Simulation summary

aqueous Si(GeH3)(OH)2-GeH3 + OH⁻ reaction (Si–Ge cleavage, SiGe cluster model), extra explicit waters: 6, etchant: 1 M, mechanism: associative | ωB97M-V/SMD//B3LYP-D4 (remark: this method missed its lab check) | electronic energy of the reactant complex relative to the separated reactants: -91.4 kJ/mol | electronic energy of the first transition state relative to the separated reactants (Si-O forms and H transfer): -21.5 kJ/mol | electronic energy of the first intermediate relative to the separated reactants (adduct): -78.2 kJ/mol | electronic energy of the second transition state relative to the separated reactants (Si-Ge breaks): -67.1 kJ/mol | electronic energy of the second intermediate relative to the separated reactants (with the bond broken and a new group on the center): -108.4 kJ/mol | electronic energy of the third transition state relative to the separated reactants (H transfer): -86.6 kJ/mol
aqueous cleavage of the Si-O bond of Si-OH at a corner of the cage Si4O6, whose other corners bear H (a cluster model of SiO2) by HF, extra explicit waters: 3, etchant: 1 M, mechanism: associative | ωB97M-V/SMD//B3LYP-D4 (remark: this method missed its lab check) | electronic energy of the reactant complex relative to the separated reactants: -34.5 kJ/mol | electronic energy of the third transition state relative to the separated reactants (Si-O breaks): -24.2 kJ/mol
aqueous WO2(OH)-OWO2OH + H3PO4 reaction (W–O cleavage, WO3 cluster model), 4 additional explicit water molecules, 1 M etchant, pathway in which the metal first binds the incoming group | ωB97M-V/SMD//B3LYP-D4 (remark: this method missed its lab check; includes the metal's uptake of water; the metal may hold too few waters; forms with a further bridge, which can be much lower, were left out) | electronic energy of the reactant complex relative to the separated reactants: -134.6 kJ/mol | electronic energy of the first intermediate relative to the separated reactants (with the bond whole and a new group other than water on the metal): -103.2 kJ/mol | electronic energy of the second transition state relative to the separated reactants (H transfer): -79.4 kJ/mol | electronic energy of the second intermediate relative to the separated reactants (with the bond whole and a new group other than water on the metal): -131.7 kJ/mol | electronic energy of the third transition state relative to the separated reactants (H transfer): -84.0 kJ/mol | electronic energy of the third intermediate relative to the separated reactants (with the bond whole and a new group other than water on the metal): -136.7 kJ/mol
OH⁻ attack with Si–N bond breaking at the SiF2-NH site of a SiF2NH(SiH2NH)3 ring cluster representing silicon nitride in aqueous medium, extra explicit waters: 3, etchant: 1 M, mechanism: associative | ωB97M-V/SMD//B3LYP-D4 (remark: this method missed its lab check) | electronic energy of the reactant complex relative to the separated reactants: -49.5 kJ/mol | electronic energy of the first transition state relative to the separated reactants (Si-O forms): -27.4 kJ/mol | electronic energy of the first intermediate relative to the separated reactants (adduct): -48.1 kJ/mol | electronic energy of the second transition state relative to the separated reactants (2 H transfers): -46.5 kJ/mol | electronic energy of the second intermediate relative to the separated reactants (adduct): -134.0 kJ/mol | electronic energy of the third transition state relative to the separated reactants (H transfer): -70.0 kJ/mol
aqueous Si-Si cleavage reaction between HF and the SiF3-SiH2F cluster model of silicon, extra explicit waters: 3, etchant: 1 M, mechanism: associative | ωB97M-V/SMD//B3LYP-D4 (remark: this method missed its lab check) | electronic energy of the reactant complex relative to the separated reactants: -48.5 kJ/mol | electronic energy of the first transition state relative to the separated reactants (Si-F forms, Si-O forms and H transfer): -25.8 kJ/mol | electronic energy of the intermediate relative to the separated reactants (adduct): -47.8 kJ/mol | electronic energy of the second transition state relative to the separated reactants (Si-Si breaks and H transfer): 31.2 kJ/mol | electronic energy of the product complex relative to the separated reactants: -190.0 kJ/mol
Si–O bond cleavage in Si(OSiH3)(OH)F-OSiH3 (SiO2 cluster model) by HO2⁻ in aqueous solution with the anion's O–O bond left intact, extra explicit waters: 3, etchant: 1 M, mechanism: associative | ωB97M-V/SMD//B3LYP-D4 (remark: this method missed its lab check) | electronic energy of the reactant complex relative to the separated reactants: -88.8 kJ/mol | electronic energy of the first transition state relative to the separated reactants (Si-O forms): -65.8 kJ/mol | electronic energy of the intermediate relative to the separated reactants (adduct): -96.4 kJ/mol | electronic energy of the second transition state relative to the separated reactants (Si-O breaks): -28.1 kJ/mol | electronic energy of the product complex relative to the separated reactants: -65.5 kJ/mol
the aqueous cleavage of the Si-B bond of SiH2(OH)-BH3⁻ (a cluster model of boron-doped silicon) by OH⁻ with N(CH3)4⁺, 3 further explicit waters, etchant at 1 mol/L, its parts already together, direct path with no adduct | ωB97M-V/SMD//B3LYP-D4 (remark: this method missed its lab check) | electronic energy of the reactant complex relative to the separated reactants: -47.9 kJ/mol | electronic energy of the first transition state relative to the separated reactants (H transfer): 92.1 kJ/mol | electronic energy of the intermediate relative to the separated reactants (with the bond whole): 0.5 kJ/mol | electronic energy of the second transition state relative to the separated reactants (Si-O forms, Si-B breaks and 2 H transfers): 59.2 kJ/mol | electronic energy of the product complex relative to the separated reactants: -161.6 kJ/mol